initially clean Si(100)-p(2×2) (asymmetric dimers) with 5.1 HF/nm² added, recoil ejection of H from the surface, kick along the outward normal to the H atom, which has 1 H-Si bond to the surface and is outermost, 1.18 nm² cell at 0 K by r²SCAN molecular dynamics (remark: this method missed its lab check on differences between elements' cohesive energies) -> threshold recoil energy Eth 3.61 eV, ratio of the recoil energy threshold to the removal energy with atoms held fixed 1.03
Ge(100)-(2×1), with one SH and one H on each dimer, and every SH on the same side of the row, recoil ejection of Ge(SH) from the surface, kick along the outward normal to the group Ge(SH) as a whole, which has 3 Ge-Ge bonds to the surface and whose Ge lies 2.38 Å below the highest atom, 1.28 nm² cell at 0 K by r²SCAN molecular dynamics (remark: this method missed its lab check on differences between elements' cohesive energies; the threshold for a recoil of one of its atoms alone could be quite different) -> threshold recoil energy Eth 6.75 eV, ratio of the recoil energy threshold to the removal energy with atoms held fixed 1.35
bare α-Al2O3(1-102), recoil ejection of Al from the surface, kick along the outward normal to the Al atom, which has 5 Al-O bonds to the surface and lies 0.41 Å below the highest atom, 1.22 nm² cell at 0 K by r²SCAN molecular dynamics (remark: not checked against measurements) -> threshold recoil energy Eth 19.6 eV, ratio of the recoil energy threshold to the removal energy with atoms held fixed 1.24
α-quartz SiO2(0001) with 9.7 geminal silanols per nm², then modified (added HCl: 0.7 per nm²), recoil ejection of HCl from the surface, kick along the outward normal to the group HCl as a whole, which has no covalent bonds to the surface and whose Cl is outermost, 1.44 nm² cell at 0 K by r²SCAN molecular dynamics (remark: not checked against measurements) -> threshold recoil energy Eth 0.391 eV, ratio of the recoil energy threshold to the removal energy with atoms held fixed 0.71